Simulation summary

crystal; space group; system; functional; IP [eV]
orthorhombic GaAlS3 (gallium aluminum sulfide); Pnma; (010) slab, 3.6 Å thick film; PBEsol; 6.54